First-principles data

Task: estimate the r2SCAN result for a phosphorus–vacancy defect pair (P_N–v_N) in gallium nitride (charge +1, C1 symmetry, local vibrational mode: the 3rd highest of 3, mainly a stretch of Ga-P, in a phonon gap).
Answer: fractional contribution of the defect's phosphorus atom to the kinetic energy of the mode 0.73, kinetic energy fraction of the mode localized on a Ga neighbor at 2.23 Å from the defect P 0.17, kinetic energy fraction of the mode localized on a Ga neighbor at 2.20 Å from the defect P 0.03, kinetic energy fraction of the mode localized on a Ga neighbor at 2.22 Å from the defect P 0.03 and vibration angle of the defect's P atom with respect to the c-axis 73 degrees